Computed values

short-circuited RuAl(110)/Hf0.5Zr0.5O2(001)/RuAl(110) capacitor with a ferroelectric Pca2_1 film, 8 cation planes thick, ordered alloy, CsCl-type RuAl strained to fit the film, abrupt single-domain model, polarization counted from cubic fluorite, with 1/2 O removed and 1/2 N added for each outermost cation at its top interface, polarized toward the top interface, at the interface that the polarization points toward by r2SCAN+rVV10 (remark: not checked against measurements) -> maximum height of the film's O atoms above its outermost cation plane 0.46 angstrom